PET-MAD (a learned potential, grain ang: 18, relaxed ang: 13) predicts that a (11-23) grain boundary in Ru, second form, with S in hole 1 has a GB segregation energy E_seg per defect of -2.26 eV and a GB excess volume of 0.569 Å.
r2SCAN (our DFT code, on a learned potential's structure) gives a Σ17(410) grain boundary in Cu with its tight atom taken out an area-specific resistance (ASR) of 0.145 fΩ m².
the mean of r2SCAN and BEEF-vdW gives oxygen on a monolayer of Pt on Ru(0001), after 10 L of O2 at 450 K a differential O adsorption energy at the final coverage of -0.368 eV and an average adsorption energy E_ads per oxygen adatom of -0.309 eV.
HSE06 (our DFT code, free layers: 2, layers: 4) predicts that oxygen on Ir(111) at +1% strain has an Ead of O at 1/4 ML coverage of -1.93 eV and a work function shift at 1/4 ML coverage of 0.20 eV.
r2SCAN (our DFT code, on a learned potential's structure) predicts that a (10-13) grain boundary in Ru with O at interstitial sites 1 and 3 has an area-specific resistance (ASR) of 0.8399 fΩ m².
PET-MAD (a learned potential) predicts that a Σ11(113) grain boundary in Cu with C in hole 1 and C for its tight atom has a GB segregation energy E_seg per defect of 0.216 eV, a specific grain-boundary energy of 0.999 J m-2 and a GB excess volume of 1.54 Å.
r2SCAN (VASP, relaxed) predicts that B for Si in plane 3 (site 1, with 4 Si as neighbours) at a contact of amorphous Co0.50Si0.50 on Si, sample 3 has a segregation energy ΔE_seg vs. bulk of -0.207 eV, an electron SBH shift of 0.506 eV and a volume increase due to the dopant of -10.5 Å3.
PET-MAD (a learned potential, unrelaxed) gives Sb for Ge in the film (site 5, with 2 Ti, 2 Ge and 2 Si as neighbours) at a contact of amorphous Ti0.50(Si,Ge)0.50 on Si0.5Ge0.5, wide sample 9 a segregation energy ΔE_seg vs. bulk of -0.649 eV.
PET-MAD (a learned potential, unrelaxed) predicts that the Si/amorphous Ti0.62Si0.38 interface (sample 1) with S in place of Si at site 3 of layer 1 (neighboring atoms: 2 Ti and 3 Si) has a segregation energy ΔE_seg vs. bulk of -1.15 eV.
PET-MAD (a learned potential) predicts that atomic oxygen on a +1.5% strained Ni(111) surface has an Ead of O at 1/4 ML coverage of -3.66 eV, a differential O chemisorption energy (1/4 → 1/2 ML) of -2.76 eV, an O adsorption energy (θ = 1/2 → 1 ML) of -1.07 eV and a perpendicular O vibrational frequency at 1/4 ML of 526 cm⁻¹.
OrbMol (a learned potential, on PBE0 structures) gives the insertion of SiHCl into ClH2Si-NH2 a precursor complex binding energy of 80.13 kJ mol⁻¹, an activation barrier for insertion of -22.74 kJ mol⁻¹ and a net energy change from reactants to products of -171.14 kJ mol⁻¹.
r2SCAN (VASP, relaxed) gives the B dopant in a void of the amorphous Ti0.50(Si,Ge)0.50 contact layer on Si0.5Ge0.5 (sample 15, site 1, no neighboring atoms) a segregation energy ΔE_seg vs. bulk of 0.443 eV, an electron SBH shift of -0.0977 eV and a volume increase due to the dopant of 10.9 Å3.
PET-MAD (a learned potential) gives O migration along the Si⁰–Si²⁺–O path at the Si(001)/SiO2 interface under +5.8% strain (model B, entry 30, Si–Si bond length 2.37 Å, Si–O–Si bond angle 143°) a site energy difference (final site minus initial site) of 5.33 eV and a migration barrier of 5.55 eV.
r2SCAN (VASP) gives a Σ27(115) Co GB with Si_Co at the small-volume site a GB segregation energy E_seg per defect of -0.225 eV and a specific grain-boundary energy of 0.931 J m-2.
DFT-r2SCAN gives the phosphorus dopant replacing silicon at site 3 of plane 2, next to 1 Ti, 2 Ge and 2 Si atoms, at the interface between Si0.5Ge0.5 and amorphous Ti0.62(Si,Ge)0.38 (sample 2) a volume increase due to the dopant of 6.84 Å3, a residual energy E_res after removing the dopant of 0.00048 eV and an absolute residual volume change after dopant removal of 0.33 Å3.
r2SCAN (our DFT code, unrelaxed) predicts that the As-doped a-Ti0.33Si0.67/Si contact (sample 1, dopant on Si site 1 in plane 2, with 4 Si neighbors) has a segregation energy ΔE_seg vs. bulk of -0.602 eV and an electron SBH shift of -0.313 eV.